Crystal & Space group & System & Functional & Result \\
\hline
Bi2Ge2S5 & - & 2D slab & DFT (LDA) & conduction-band effective mass 0.15 m_e \\
V7Ag & Im-3m & - & r2SCAN+SOC & volume 13.7 Å³/atom \\